Computed values

Experiment gives MgGeO3 (phase not stated) a refractive index of 1.741 (at 589 nm, least principal value). According to HSE06+BSE, post-perovskite MgGeO3 [Cmcm] has a refractive index at 589 nm with excitons of 1.942.
At the HSE06+BSE level, orthorhombic Li2MgBr4 [Cmmm] ([100], [001] shear strain component = +2.25%) shows a refractive index at 589 nm with excitons of 2.027.
According to G0W0+BSE, rhombohedral Mg3Ga2O6 [R3m] (under biaxial strain of -2.4% in the (0001) plane) has a refractive index at 589 nm with excitons of 1.812.
At the HSE06+BSE level, tetragonal PH4Br [P4/nmm] ([100], [001] shear strain component = +4.5%) shows a refractive index at 589 nm with excitons of 2.204.